crystal; symmetry; functional; D_calc [g cm⁻³]; ΔE vs. competing phases [meV/atom]; cohesive energy (E_coh) [eV/atom]; Fermi-level density of states [per eV per atom]
Al5Os4; I4/mmm, no. 139; DFT (r2SCAN); 12.18; 30; 6.10; 0.51